DFT results

[r²SCAN] AlBS3 [P61]: electronic contribution to the dielectric constant from r2SCAN = 5.55
[r²SCAN+D4] Zr2Te3Cl4 [Cm]: theoretical smallest direct bandgap minus fundamental bandgap of an isolated layer = 0.00 eV, isolated-layer ionization energy IE (work function if metallic) = 6.06 eV, vacuum level difference across the freestanding monolayer = 0.57 eV, theoretical bandgap difference ΔE_g (isolated layer minus bulk crystal) = 0.30 eV, areal magnetization of an isolated monolayer = 0 μB per nm²
[PBE] beta-antimony tetroxide [C2/c]: magnetization M = 0.0 Bohr magnetons per atom
[r²SCAN+U] LiFe2F7 [I212121]: mean atomic volume = 13 Å3/atom